Computed values

[DFT-PBE] AuIn2Sn2 (Aea2), +4.5% biaxial strain parallel to (001): electronic density of states near the Fermi level (within about 0.2 eV) = 0.382 states/eV per atom
[DFT-PBEsol] Cu4HN (P-43m), +1.2% biaxial strain parallel to (001): volume = 10.6 Å³ per atom
[PET-OMat-S (machine-learned potential)] MnFeAl2 (P4/mmm): ΔHf = -0.32 eV/atom
[GFN1-xTB (tight binding)] Al2GaInP4 (R3m), -2% biaxial strain parallel to (0001): lowest Γ-point phonon frequency excluding acoustic modes (imaginary reported as negative) = 40.76 1/cm